Within RPBE on r2SCAN geometries, Ir on Ru's site in amorphous Ru72B28 (mean over sites) (remark: the same calculation in r2SCAN missed its lab check; a learned potential made the glass; sites were chosen for an easy hop of the host's atom) is found to have an activation energy of the vacancy hop relative to Ru's own (barrier difference less binding) of -0.07 eV. the aqueous half-reaction [CrO2Cl2(OH)]⁻ + H2O + 3 H⁺ + 3 e⁻ ⇌ [CrCl2(OH)2(H2O)2]⁻ was studied in PBE0-D3(BJ)/SMD//B3LYP-D4 with no outer waters (remark: the same calculation in ωB97M-V/SMD missed its lab check; the method's mean absolute error on like measurements is 0.38 V), where its standard reduction potential vs SHE equals 1.43 V. The ligand transfer F* + AlCl(CH3)2 → Cl* + AlF(CH3)2, which hands Cl to a top La atom (originally bonded to 9 F) on LaF<sub>3</sub> surface with (0001) orientation (surface area of 1.33 nm² per cell) was studied in r2SCAN+rVV10 (remark: the saddle may be that of another motion), where its Cl-La distance at the transition state (a bond that the reaction forms) equals 2.96 Å, its Al-F distance at the transition state (a bond that the reaction forms) equals 1.69 Å, its Al-Cl distance at the transition state (a bond that the reaction breaks) equals 3.63 Å, its F-La distance at the transition state (a bond that the reaction breaks, shorter of two) equals 2.48 Å, its F-La distance at the transition state (a bond that the reaction breaks, longer of two) equals 5.51 Å and its lower bound on the transition state's imaginary frequency equals 52 cm-1. Within HSE06 ΔSCF on r2SCAN+rVV10 geometries, a surface Al atom (bonded to 3 N, and to O of the adsorbate; 0.1 Å below the adsorbate-free surface's top heavy atom) beside intact adsorbed H2O2 on bare AlN(10-10) (coverage 1.08 per nm²) (remark: its lab check passed, but had no case like this; at best metastable, as a reacted form is lower) is found to have a core-level Al 2p3/2 binding-energy shift (relative to the substrate's own line) of 0.59 eV. A Zn atom (bonded to 4 O at 1.93 to 2.04 Å) (the lower in coupling of 2 such) in a-GaZnO (Ga:Zn = 1:5) (defect-free quenched configuration #2) was studied in LAK on r2SCAN geometries (remark: such values missed their lab check; a learned potential made the glass), where its quadrupole coupling C_Q of ⁶⁷Zn equals 9.6 MHz. An In atom (neighbours O at 2.11, 2.16, 2.21, 2.24, 2.27 and 2.30 Å; nearest metal Zn at 3.17 Å; 4.74 Å from the defect) at an O vacancy holding one H (charge 0; as H on metal; the missing O was bonded to 3 In and 1 Zn; nearest metals In at 1.8 Å, Zn at 2.1 Å, In at 2.2 Å, In at 2.4 Å and Ga at 3.3 Å) in amorphous 2:1:1 indium-gallium-zinc oxide was studied in DFT (r2SCAN) (remark: a learned potential made the glass; it may ionize in a larger cell; this form is never the stable one in HSE06), where its net s spin on the atom (in its PAW sphere) equals 0.002 electrons, its net p spin on the atom (in its PAW sphere) equals -0.001 electrons and its net d spin on the atom (in its PAW sphere) equals 0.000 electrons. Within r2SCAN + Boltzmann transport with a constant mean free path, L12 NbRh<sub>3</sub> (r2SCAN lattice parameters and atomic positions) (remark: this method missed its lab check; the bands' parts of the mean Hall coefficient nearly cancel, so unequal scattering could change even its sign) is found to have an apparent carrier density from the size of the mean Hall coefficient at 295 K of 6.51 ×10²² cm⁻³ and a Hall mobility at 295 K per nm of mean free path of 1.02 cm²/(V s). Within RPBE at r2SCAN's lattice, the point defect O<sub>i</sub> in alpha-aluminium oxide (charge +1, C1 symmetry, local vibrational mode: the only one, mainly a stretch of O-O) (remark: its lab check passed, but had no case like this) is found to have a harmonic wavenumber of 1065 cm-1.